Simulation summary

Crystal	Space group	System	Method	Remark	Result
amorphous Ta2O5 with 4.7 OH/nm²	-	reaction C4H12NSi* + H2 → C4H13NSi + H* at a full inhibitor layer of bis(dimethylamino)dimethylsilane (bound by SiMe2(NMe2)2 + H* → SiC4H12N* + C2H7N; 3.1 per nm²), at a gas pressure of 10 Pa, in a 1.27 nm² simulation cell	transition-state theory on r2SCAN+rVV10	this method missed its lab check on layers' densities and losses; from a constrained structure, not a true saddle; one patch of a glass that a learned potential made; the loss may only thin the layer; the slab has a lower form; with estimated vibrations	log10 of the net rate per site in s⁻¹, ignoring competing reactions (150 °C) -26.0; log10 of the net rate per site in s⁻¹, ignoring competing reactions (250 °C) -20.3; log10 of the net rate per site in s⁻¹, ignoring competing reactions (350 °C) -16.4; log10 of the net rate per site in s⁻¹, ignoring competing reactions (450 °C) -13.6
clean TiN(100)	-	reaction RuO4 → RuO3* + O* at a full inhibitor layer of 1,2,4-triazole (bound by triazole → C2H2N3* + ½ H2; 5.6 per nm²), less one molecule per cell,, at a gas pressure of 10 Pa, in a 1.78 nm² simulation cell	transition-state theory on optB88-vdW//r2SCAN+rVV10	not checked against measurements; from a constrained structure, not a true saddle; the product can fall back, so it assumes a further step that takes 1 s; with estimated vibrations	log10 of the net rate per site in s⁻¹, ignoring competing reactions (150 °C) -5.5; log10 of the net rate per site in s⁻¹, ignoring competing reactions (250 °C) -4.2; log10 of the net rate per site in s⁻¹, ignoring competing reactions (350 °C) -3.4
wurtzite aluminium nitride	-	Zn_{Al}, total magnetic moment 2 μB for q = +1 and 1 μB for q = 0	DFT-r2SCAN	one charge would lose its carrier to a band; from an extrapolated curve; such barriers missed their lab check, and real ones can be far lower	Marcus capture barrier (hole capture at charge 0) 0.17 eV
niobium disilicide	P6_222	Si_{Nb}	PBEsol + dilute-defect thermodynamics with r2SCAN vibrations	not checked against measurements	log10 of the equilibrium concentration per lattice site at 400 °C (stoichiometric crystal) -22.5; log10 of the equilibrium concentration per lattice site at 400 °C (0.2 at.% excess Nb) -43.1; log10 of the equilibrium concentration per lattice site at 400 °C (0.2 at.% excess Si) -2.7
amorphous SiO2 with an OH coverage of 4.1 nm⁻²	-	etch step (*O)3Si(OH) + HF(g) + H2O(g) → (*O)3SiF + H2O(g) + H2O(g) (HF replacing OH, with H2O as the proton's relay), initial Si site coordination: 4 O at 1.59/1.61/1.64/1.65 Å, A_cell = 1.45 nm²	ωB97M-V//r2SCAN+rVV10 with a CCSD(T) cluster correction	r2SCAN+rVV10 missed its lab check on barriers; one patch of a glass that a learned potential made; one site of one small amorphous model; the surface is metastable, as it has a lower form	activation barrier (from the adsorbed state) 1.32 eV; transition-state energy (relative to the separated reactants) 0.16 eV; reverse barrier (from an intermediate) 1.10 eV
Cu2O(100) with 5.6 bridging OH per nm² (a model of copper's native oxide), carrying the product of RuCp2 → C10H9Ru* + H* (by C-H scission, and then H2O leaves to the gas, taking the surface's OH with it)	-	H2 adsorbed, 1.43 nm² cell	HSE06-D3(BJ)//r2SCAN+rVV10	not checked against measurements; the precursor's own reaction is doubtful	molecular adsorption energy (negative if bound) -0.13 eV
amorphous InGaZnO4 generated with a cooling rate of 270 K/ps	-	Ga atom (neighbours O at 1.85, 1.86, 1.86 and 1.89 Å; nearest metal In at 2.98 Å; 3.29 Å from the defect) at an O vacancy (charge +2; the missing O was bonded to 3 In and 1 Zn; nearest metals In at 1.8 Å, Zn at 2.2 Å, In at 2.4 Å, In at 2.6 Å and Zn at 3.3 Å)	DFT-r2SCAN	not checked against measurements; a learned potential made the glass; includes a lasting rearrangement of the glass; without the cell's charged background, about 0.2 eV higher per unit of positive charge; with the core hole its sign may differ	initial-state Ga 1s binding-energy shift (relative to its element's mean in the defect-free film) 0.58 eV; initial-state Ga 1s binding-energy shift (relative to the same atom without the defect) 0.78 eV
MeOH adsorbed on bare Si(100), with buckled dimers (p(2×2))	-	coverage 0.85 per nm², intact	rev-vdW-DF2//r2SCAN+rVV10	the same calculation in r2SCAN+rVV10 missed its lab check	adsorption energy (negative if bound) -1.04 eV
dissociative electron ionisation of an isolated ZrCl3I molecule giving neutral ZrCl3, I⁺ and 2 outgoing electrons	-	-	ωB97M-V//ωB97X-D3(BJ)	not checked against measurements; includes a large, rough spin-orbit shift	thermochemical threshold energy at 0 K 13.57 eV
Si(NH2)3-N(SiH3)2 + H2SO4 reaction in water (Si–N bond breaking, silicon nitride cluster model)	-	associative mechanism, 3 additional explicit waters, preformed etchant complex at 1 mol/L	PBE0-D3(BJ)/SMD//B3LYP-D4	this method missed its lab check; the change with temperature is unreliable; probably overstates the barrier, as another protonated group would leave first; ωB97M-V's Si-N barriers are far below those from measured etch rates	log10 of the Eyring rate per bond in s⁻¹ (80 °C, 1 mol/L of preassociated etchant) 1.4; log10 of the Eyring rate per bond in s⁻¹ (160 °C, 1 mol/L of preassociated etchant) 3.3
O vacancy in amorphous In–Ga–Zn–O with a cation ratio In:Ga:Zn of 1:3:2	-	model 2 (168 atoms/cell)	DD-PBE0 + transition-state theory with r2SCAN prefactors	a learned potential made the glass; not checked against measurements	log10 of the defect's diffusivity in cm²/s (at 100 °C, Fermi level at the conduction band minimum, with trapping at charge 0) -39.1; log10 of the defect's diffusivity in cm²/s (at 200 °C, Fermi level at the conduction band minimum, with trapping at charge 0) -30.9; log10 of the defect's diffusivity in cm²/s (at 300 °C, Fermi level at the conduction band minimum, with trapping at charge 0) -25.6; log10 of the defect's diffusivity in cm²/s (at 400 °C, Fermi level at the conduction band minimum, with trapping at charge 0) -21.8
reaction Al(Cp)* → Al* + (Cp)* on Al/Co-terminated CoAl(110)	-	-	harmonic transition-state theory on RPBE//rev-vdW-DF2	-	log10 of the forward rate constant in s⁻¹ (200 °C) -3.7; log10 of the forward rate constant in s⁻¹ (300 °C) -1.0; log10 of the forward rate constant in s⁻¹ (400 °C) 1.0; log10 of the backward rate constant in s⁻¹ (300 °C, per site at unit coverages) 10.0; log10 of the reaction probability per collision from the gas (300 °C) 0.0
Ni–Cs pair (neutral atoms, isolated)	-	lowest-energy state found, classical scattering from the repulsive branch, as a function of c.m. collision energy	scalar-relativistic PBE0	not checked against measurements	momentum-transfer cross section (at 100 eV) 4.26 Å²; momentum-transfer cross section (at 300 eV) 2.77 Å²; momentum-transfer cross section (at 1000 eV) 1.56 Å²; momentum-transfer cross section (at 3000 eV) 0.827 Å²
the reaction CH3C(CH2)NH* → CH3C(CH2)N* + H* on Si-terminated NiSi2(111)	-	-	RPBE//rev-vdW-DF2	not checked against measurements	reaction energy (each species adsorbed separately) 0.31 eV
hafnium zirconate	Pc	La_{Zr}, polar orthorhombic phase, Hf and Zr in alternate (001) planes, charge 0, spin 1/2, about C1 symmetry, nucleus: O with 1 O at 2.08 Å, 2 Hf at 2.19 to 2.34 Å and 2 Zr at 2.21 to 2.27 Å, 2.08 Å from the atom with the most spin	DD-PBE0 on HSE06 geometries	a lower, rearranged state exists	isotropic ¹⁷O hyperfine coupling a -68.6 MHz; axial ¹⁷O hyperfine coupling b (A∥ = a + 2b) -64.9 MHz; quadrupole coupling eQVzz/h of ¹⁷O -6.34 MHz; net spin on the atom (in its Voronoi cell) 0.397 electrons
gas-phase reaction Rh(cod)Cp → Rh(cod) + Cp	-	cod: 1,5-cyclooctadiene	PBE0-D3(BJ)	not checked against measurements	reaction enthalpy at 298 K 381.9 kJ/mol; reaction entropy at 298 K and 1 bar 206 J/(mol K)
amorphous Si3N4 with 4.3 NH2 and 4.3 NH per nm²	-	reaction [C4H7O2]* + HfCp(NMe2)3 → NMe2* + [C4H7O2]Hf(C5H5)(NMe2)2 (HfCp(NMe2)3 = (cyclopentadienyl)tris(dimethylamido)hafnium) at a full inhibitor layer of butanoic acid (bound by nPrCOOH + NH2* → C4H7O2* + NH3; 4.3 per nm²), 1.16 nm² cell, gas at 10 Pa	transition-state theory on ωB97M-V//r2SCAN+rVV10	not checked against measurements; from a constrained structure, not a true saddle; its edge-sharing tetrahedra may be unusually reactive; one patch of a glass that a learned potential made; the slab has a lower form; with estimated vibrations	log10 of the rate constant of the reaction from the adsorbed state in s⁻¹ (250 °C) -51.1
Co at the Σ5 (210)[001] symmetric tilt grain boundary in fcc Rh	-	substituting for Rh, 1.24 solute atoms per nm²	r2SCAN + Landauer transport	this method missed its lab check on pure metals' clean boundaries; what a magnetic solute adds depends strongly on the functional; may not be converged	specific resistance added to the clean boundary's 0.043 fΩ m²; specific resistance 0.352 fΩ m²; mean electron reflection probability 45.3 %; Landauer conductance per area 1.289 ×10¹⁵ S/m²
hydrogenated amorphous silicon carbonitride (SiCN:H) with 39% H (modelled as Si36N22C28H54)	-	reaction Si-C + H2 → Si-H + H-C of one molecule with one Si-C bond, at one 1.92 Å bond picked as typical, with the attacked Si bonded to 2 N and 2 C, and the leaving C to 4 Si at angles of 98°, 106° and 108° to the bond	PBE0-D3(BJ) on r2SCAN+rVV10 geometries	the same calculation in r2SCAN+rVV10 missed its lab check on reaction energies; the glass is a bond-switching model	reaction energy (from the free gas and the empty glass, negative if favourable) 1.10 eV
interstitial C near the interface of SiO2 on the polar faces of 4H-SiC	-	4H-SiC(000-1)/a-SiO2, C face, interface 2, 2.2 Å into a-SiO2, with 2 O + 1 Si nearest neighbours in charge state +2 and 1 O + 2 Si in charge state -2	DFT-HSE06	one site in one model; a metastable level; includes a wider rearrangement of the stack; this method missed its lab check	vertical level above valence band of 4H-SiC (charge +1 to 0) 1.56 eV; relaxation energy after the vertical transition (charge +1 to 0) 0.87 eV; vertical level above valence band of 4H-SiC (charge 0 to +1) 0.10 eV; relaxation energy after the vertical transition (charge 0 to +1) 0.59 eV; mass-weighted displacement ΔQ between the charge states (+1/0) 1.2 amu^½ Å
gas-phase dissociative ionization e⁻ + Ir(EtCp)(C2H4)2 → Ir(EtCp)(C2H4)⁺ + C2H4 + 2 e⁻	-	-	ωB97M-V//ωB97X-D3(BJ)	not checked against measurements	thermochemical threshold energy at 0 K 8.73 eV
ZB gallium(III) arsenide	-	Y_{Ga}	DD-RSH-CAM	this charge state isn't settled	distance from the Y atom to its nearest neighbour, As (charge +2) 2.76 Å; displacement of the Y atom from the lattice site (charge +2) 1.08 Å; distance from the Y atom to its nearest neighbour, As (charge +1) 2.69 Å; displacement of the Y atom from the lattice site (charge +1) 0.71 Å
Sc-substituted wurtzite AlN (50% cation-site substitution)	-	0 GPa, Al24Sc24N48 quasirandom supercell, single configuration	r2SCAN+rVV10	-	static permittivity perpendicular to c (at fixed strain) 10.23; static permittivity along c (at fixed strain) 18.17
polar Pca2₁ phase of ZrO2 with 3.12 cat.% Be and compensating vacancies on 1.56% of O sites	-	0 GPa, Zr31BeO63 quasirandom supercell, single configuration	r2SCAN+rVV10	-	effective coordination number of Be 3.0; mean bond length of Be 1.564 Å; effective coordination number of Zr 6.6; mean bond length of Zr 2.141 Å; effective coordination number of O 3.3; mean bond length of O 2.114 Å